interstitial F at the (112)[1-10] symmetric tilt grain boundary in C11b WSi2, one solute atom per 0.82 nm² by RPBE (remark: not checked against measurements) → segregation energy of the most favorable segregation site, with respect to an interstitial site in bulk WSi2 (negative for binding) -3.16 eV
cubic diamond (C), O at an interstitial site (O_i), under the most favourable growth conditions for the dopant, Δμ_O = -2.1 eV relative to the elemental phase by r2SCAN with HSE06 band edges (remark: a lower state may be missing; not checked against measurements) → formation energy (charge 0, Fermi level at VBM) 9.54 eV, defect formation enthalpy with the Fermi energy at midgap 9.54 eV
cubic GaAs, As-site N paired with Ga-site Si (N_As–Si_Ga), charge state -1 by r2SCAN → average Bader charge of 2 As atoms 2.7 Å from the defect center -0.67 e, average Bader charge of 2 Ga atoms 2.9 Å from the defect center 0.92 e, atoms-in-molecules (AIM) charge of one arsenic atom 2.9 Å from the defect's center -0.58 e, atoms-in-molecules (AIM) charge of one gallium atom 3.0 Å from the defect's center 0.55 e, average Bader charge of 2 Ga atoms 4.1 Å from the defect center 0.64 e, average Bader charge of 2 Ga atoms 4.2 Å from the defect center 0.65 e
gas-phase dissociative electron attachment e⁻ + InMe2(StBu) → InMe(StBu)⁻ + CH3 by ωB97M-V//ωB97X-D3(BJ) (remark: not checked against measurements) → reaction threshold energy from thermochemistry at 0 K 0.82 eV
Cl on O's site in amorphous In-Zn oxide (In:Zn = 2:1), at an O site originally bonded to Zn at 1.87 Å, In at 2.04 Å, Zn at 2.05 Å by HISS (remark: a learned potential made the glass; not checked against measurements; one site in one model) → E_CBM - E(-/+) -0.21 eV
gas-phase dissociative ionization e⁻ + MoMeCl2 → MoMeCl + Cl⁺ + 2 e⁻ by PBE0-D3(BJ)//ωB97X-D3(BJ) (remark: not checked against measurements) → reaction threshold energy from thermochemistry at 0 K 17.03 eV
PF3(ads) on CoAl(110), mixed Al–Co termination, surface cell area 0.91 nm² by optB88-vdW//rev-vdW-DF2 (remark: not checked against measurements; at best metastable in rev-vdW-DF2; a forced packing, past saturation) → ΔE_ads per adsorbate (mean, 7.7 nm^-2, negative = exothermic) -0.34 eV
2H-MoS2 (P63/mmc), Zr on Mo's site, with the pure elements as reservoirs by HSE06 (remark: a hybrid suits this metal reservoir poorly; not checked against measurements) → defect formation enthalpy with the Fermi energy at midgap -1.17 eV, energetically most favorable charge state, Fermi level halfway between VBM and CBM -1 e, formation energy (charge 0, Fermi level at VBM) -0.67 eV, formation energy (charge -1, Fermi level at VBM) -0.45 eV, formation energy (charge -2, Fermi level at VBM) 0.28 eV